Q: What does DFT (PBEsol) give for NbVSb₄ [Cm, No. 8] (remark: without LO-TO splitting)?
A: The highest phonon wavenumber at q = 0 (without LO–TO splitting) is 279 1/cm.

Q: What does r²SCAN+D3(BJ) give for a Ga_In center (site 1 of 2) in In₃Te₄ [R3̄m, No. 166] (1-in-12 replacement)?
A: The density of states within about 0.4 eV of the Fermi energy is 0.213 states/eV per atom.

Task: estimate the SOGGA result for magnesium sulphide (MgS) [P4₂/mnm, No. 136].
Answer: E_form -1.31 eV per atom
When MgS (rock salt, Fm-3m) is measured, the formation enthalpy is -346 kJ/mol.

Q: What does DFT (PBEsol) give for the (110) facet of Rb₃BAs₂ [C2/c, No. 15] (film thickness 19.5 Å)?
A: The calculated bandgap energy is 1.24 eV.